Calculated properties

Crystal  Space group  System  Theory  V_zz(Sc) [10²¹ V/m²]  Field-gradient asymmetry (V_xx − V_yy)/V_zz at the Sc nucleus  Nuclear quadrupole coupling constant of ⁴⁵Sc [MHz]  max ν_NQR(⁴⁵Sc) [MHz]
Hg₂Sc₂O  No. 227  element: Sc  r2SCAN+rVV10 with spin-orbit coupling  -11.61  0.00  61.77  13.24